DFT results

r2SCAN predicts that Ba4 Nb9 O18 Ti1 [P4/mmm, #123] has a crystal elongation from the Wulff construction of 1, a flatness of the crystal's equilibrium form of 1.27, an area-weighted mean surface energy from the Wulff construction of 1.24 J m-2 and an E_f of a 5 nm nanoparticle of -2.706 eV atom⁻¹.
r²SCAN+rVV10 gives Ca1 La2 Te3 [P-3m1, #164] a crystal elongation from the Wulff construction of 1, a flatness of the crystal's equilibrium form of 1, a dominant facet family's share of the equilibrium crystal shape (ECS) area of 99 %, an area-weighted mean surface energy from the Wulff construction of 0.55 J m-2, an E_f of a 5 nm nanoparticle of -1.684 eV atom⁻¹ and a sphericity of the equilibrium crystal shape of 0.81.
r2SCAN predicts that B19 NbPt has a crystal elongation from the Wulff construction of 1.05, a flatness of the crystal's equilibrium form of 1.03, a dominant facet family's share of the equilibrium crystal shape (ECS) area of 28.9 %, an area-weighted mean surface energy from the Wulff construction of 2.30 J m-2, an E_f of a 5 nm nanoparticle of -0.397 eV atom⁻¹ and a sphericity of the equilibrium crystal shape of 0.95.
r2SCAN predicts that Ir8 Ni1 [I4/mmm, #139] has a crystal elongation from the Wulff construction of 1, a flatness of the crystal's equilibrium form of 1, a dominant facet family's share of the equilibrium crystal shape (ECS) area of 63 %, an area-weighted mean surface energy from the Wulff construction of 2.57 J m-2, an E_f of a 5 nm nanoparticle of 0.316 eV atom⁻¹ and a sphericity of the equilibrium crystal shape of 0.93.
r2SCAN gives La1 O2 Rb1 [R-3m, #166] a crystal elongation from the Wulff construction of 1, a flatness of the crystal's equilibrium form of 1.1, a dominant facet family's share of the equilibrium crystal shape (ECS) area of 87 %, an area-weighted mean surface energy from the Wulff construction of 0.48 J m-2, an E_f of a 5 nm nanoparticle of -2.743 eV atom⁻¹ and a sphericity of the equilibrium crystal shape of 0.836.
r2SCAN predicts that monoclinic Nb6C5 [C2/m, #12] has a crystal elongation from the Wulff construction of 1.04, a flatness of the crystal's equilibrium form of 1, a dominant facet family's share of the equilibrium crystal shape (ECS) area of 67 %, an area-weighted mean surface energy from the Wulff construction of 1.94 J m-2, an E_f of a 5 nm nanoparticle of -0.481 eV atom⁻¹ and a sphericity of the equilibrium crystal shape of 0.81.
r2SCAN gives Ag1 Mg2 Zr2 [I4/mmm, #139] a crystal elongation from the Wulff construction of 1, a flatness of the crystal's equilibrium form of 1.17, a dominant facet family's share of the equilibrium crystal shape (ECS) area of 34.5 %, an area-weighted mean surface energy from the Wulff construction of 1.33 J m-2, an E_f of a 5 nm nanoparticle of 0.127 eV atom⁻¹ and a sphericity of the equilibrium crystal shape of 0.95.
r2SCAN predicts that Sr2FeO4 [I4/mmm] has a crystal elongation from the Wulff construction of 1, a flatness of the crystal's equilibrium form of 1.26, a dominant facet family's share of the equilibrium crystal shape (ECS) area of 55 %, an area-weighted mean surface energy from the Wulff construction of 0.77 J m-2, an E_f of a 5 nm nanoparticle of -2.436 eV atom⁻¹ and a sphericity of the equilibrium crystal shape of 0.82.
r2SCAN gives Zr3AlC2 MAX phase a crystal elongation from the Wulff construction of 1.07, a flatness of the crystal's equilibrium form of 1, a dominant facet family's share of the equilibrium crystal shape (ECS) area of 49 %, an area-weighted mean surface energy from the Wulff construction of 2.02 J m-2, an E_f of a 5 nm nanoparticle of -0.593 eV atom⁻¹ and a sphericity of the equilibrium crystal shape of 0.93.
r²SCAN+rVV10 predicts that As1 S4 Sc5 [Immm, #71] has a crystal elongation from the Wulff construction of 1.01, a flatness of the crystal's equilibrium form of 1, an area-weighted mean surface energy from the Wulff construction of 0.826 J m-2, an E_f of a 5 nm nanoparticle of -1.911 eV atom⁻¹ and a sphericity of the equilibrium crystal shape of 0.81.
r2SCAN gives Cu1 La1 S3 Sr1 [Pnma, #62] a crystal elongation from the Wulff construction of 1.08, a flatness of the crystal's equilibrium form of 1.02, a dominant facet family's share of the equilibrium crystal shape (ECS) area of 51 %, an area-weighted mean surface energy from the Wulff construction of 0.559 J m-2, an E_f of a 5 nm nanoparticle of -1.858 eV atom⁻¹ and a sphericity of the equilibrium crystal shape of 0.87.
r²SCAN+rVV10 gives Pr5Ge2Te2 [Cmce] a crystal elongation from the Wulff construction of 1.03, a flatness of the crystal's equilibrium form of 1.491, a dominant facet family's share of the equilibrium crystal shape (ECS) area of 36 %, an area-weighted mean surface energy from the Wulff construction of 0.87 J m-2, an E_f of a 5 nm nanoparticle of -1.053 eV atom⁻¹ and a sphericity of the equilibrium crystal shape of 0.90.